- Cs2MgCrH6 (space group P-3m1): r2SCANh net magnetic moment μ 0.2 μ_B/atom
- La2Au4Ag3 (001) surface (space group Fmmm), 21.7 Å film: r2SCAN meta-GGA density of states within about 0.2 eV of the Fermi energy 0.497 states/eV per atom
- Cs2RbAlCl6 (space group Fm-3m), neutral chlorine interstitial, 30-atom cell, from the pure elements: r2SCAN meta-GGA formation energy E_f 0.9 eV
- Ru2O5 (space group C2/m): BEEF-vdW average volume per atom 13 Å3/atom
- rock salt TiN (space group Fm-3m), substitutional palladium impurity at the titanium site, 1 in 27: r2SCAN meta-GGA density of states within about 0.4 eV of the Fermi energy 0.375 states/eV per atom
- CaSbO4 (space group P-1): HSE06 hybrid DFT average volume per atom 14 Å3/atom
- NbVFe2 (space group P4/mmm), substitutional tungsten impurity at the vanadium site, 1 in 8: r2SCAN meta-GGA (remark: doubtful) lattice parameter along the a axis 2.976 Å, cell parameter along the c axis 6.206 Å, mean distance between the dopant and its 8 nearest neighbours 2.557 Å, volumetric strain based on volume per atom 0.469 %
- TiTa3 (space group P4/mmm), neutral vacant titanium site, 32-atom cell: r2SCAN meta-GGA average outward relaxation of the first-neighbor shell around the defect -0.195 Å, maximum host-atom displacement 0.198 Å
- Mg3AuZn2 (space group P4/mmm): optPBE-vdW density of states within about 0.4 eV of the Fermi energy 0.311 states/eV per atom
- Bi3SbSe2Te4 (space group Pm): PET-OMAD-S+D3(BJ) (machine-learned potential) average volume per atom 29 Å3/atom
- Zr3RuRh2 (space group P4/mmm), substitutional palladium impurity at the ruthenium site, 1 in 4: HSE06 hybrid DFT density of states within about 0.4 eV of the Fermi energy 0.631 states/eV per atom
- ordered Hf0.5Zr0.5Ga3 (space group P4/mmm), substitutional aluminum impurity at the gallium site (next to 8 Ga and 4 Hf), 1 in 24: BLYP density of states within about 0.4 eV of the Fermi energy 0.402 states/eV per atom